First-principles data

rev-vdW-DF2 predicts that Cs2CuInCl6 in Fm-3m has a D(E_F) of 0.141 states/eV per atom.
GGA-PBE predicts that Mn3Ni3AsP2 in P-62m (remark: not the ground state) has a D(E_F) of 0.786 states/eV per atom, an electron spin polarization in an energy window around E_F of -29.67 % and a highest spin magnetic moment among all atomic sites of 2.588 μB.
GGA-PBEsol gives Ta2MoGa in Fm-3m (constrained to the Ta2MoLi lattice) a D(E_F) of 1.278 states/eV per atom and an average electron speed at the Fermi level of 2.910 10⁵ m/s.
r²SCAN predicts that TaSiGe2 in P3m1 has a D(E_F) of 0.741 states/eV per atom and an average electron speed at the Fermi level of 2.656 10⁵ m/s.
LAK gives rocksalt TaC in Fm-3m ([111] axis strained by +1.5%, remaining dimensions unchanged) a D(E_F) of 0.303 states/eV per atom and an average electron speed at the Fermi level of 10.30 10⁵ m/s.
GGA-PBEsol predicts that RhCo in P-6m2 (ε_biax = +1% in the (11-20) plane) has a D(E_F) of 1.122 states/eV per atom, an average electron speed at the Fermi level of 3.636 10⁵ m/s, an electron spin polarization in an energy window around E_F of -13.36 %, a highest spin magnetic moment among all atomic sites of 1.937 μB, an energy relative to the unstrained structure of 3.546 meV per atom and a mean in-plane stress σ_∥ (positive = tensile) of 4.744 GPa.
optB86b-vdW predicts that Ni in P63/mmc (without spin polarization) has a D(E_F) of 3.881 states/eV per atom and an average electron speed at the Fermi level of 1.220 10⁵ m/s.
rSCAN predicts that VNiAu in Imm2 has a D(E_F) of 0.696 states/eV per atom and an average electron speed at the Fermi level of 3.435 10⁵ m/s.
GGA-PBE gives AlB2-type MgB2 in P6/mmm (+3% uniaxial strain along [1-100]) a D(E_F) of 0.236 states/eV per atom, an average electron speed at the Fermi level of 8.414 10⁵ m/s, an energy relative to the unstrained structure of 10.32 meV per atom and a uniaxial normal stress (compression negative) of 11.58 GPa.
GGA-PBE gives Ni2Ag3Cu2Ga in Pmmm (ε_biax = -2% in the (001) plane) a D(E_F) of 0.302 states/eV per atom and an energy relative to the unstrained structure of 3.851 meV per atom.
r²SCAN gives RuNiGe2 in P21 a D(E_F) of 0.131 states/eV per atom.
GGA-PBEsol predicts that HfIr2 in Fd-3m (constrained to the HfCo2 lattice) has a D(E_F) of 0.664 states/eV per atom.